{"formula": "rutile tin dioxide", "sg": "P42/mnm", "case": "-2.25% (100) biaxial strain", "xc": "DFT-HSE06", "calculated band gap E_g [eV]": 3.20, "measured": "unstrained SnO2 (P42/mnm): band gap 3.5 eV (approximate)"}
{"formula": "La1 P4 Sc1 Y2", "sg": "P2/m", "xc": "vdW-DF-cx", "calculated band gap E_g [eV]": 0.00}